DFT results

According to PBEsol, Mg at the coincidence interface of Ru(0001) with N-terminated wurtzite AlN(000-1) (one solute atom per 0.76 nm², matched at 4:3 surface cells, rotated by 30°, AlN strained by 0.5% and 0.5%) (remark: the same calculation in r2SCAN missed its lab check; an idealized interface, with no sites tried inside the AlN; includes a transfer of charge that parted faces wouldn't have) has a Rice-Wang embrittlement energy per solute atom, signed negative for embrittlers and positive for cohesion enhancers, solute ending up on the AlN fracture surface of -3.12 eV.
According to r2SCAN, Ti substituting for Mo at the coincidence interface of tetragonal MoSi2(110) with Ti-terminated TiN(111) (areal solute density 1/0.71 nm⁻², commensurate 4:9 surface cells, θ = 0.1°, ε(TiN) = 0.9%, 0.6%) (remark: this method missed its lab check; an idealized interface, with no sites tried inside the TiN; may not be fully relaxed; the conductor would break within itself first) has a Rice-Wang embrittlement energy per solute atom, signed negative for embrittlers and positive for cohesion enhancers, solute ending up on the MoSi2 fracture surface of -0.69 eV and a ΔW_sep/A, solute on the MoSi2 fracture surface of -0.16 J/m².
At the PBEsol level, Sb at the coincidence-site-lattice (CSL) interface of Cu(111) and trigonal Ta2N(0001) with Ta termination (areal solute density 1/0.72 nm⁻², commensurate 13:9 surface cells, θ = 13.9°, ε(Ta2N) = -1.2%, -1.2%) (remark: the same calculation in r2SCAN missed its lab check; an idealized interface, with no sites tried inside the Ta2N; the conductor would break within itself first) shows a change in ideal work of separation per segregant atom, Rice-Wang thermodynamic model, segregant on the Cu fracture surface (negative if embrittling) of -1.50 eV.
According to RPBE, Bi solute atom at the [1-10]-axis Σ3 symmetric tilt CSL boundary on the (111) plane of bcc Mo (Γ = 1/0.69 atoms/nm²) (remark: only its sign in r2SCAN was checked against measurements) has a change in ideal work of separation per segregant atom, Rice-Wang thermodynamic model, segregant remaining at its as-fractured site (negative if embrittling) of -2.60 eV.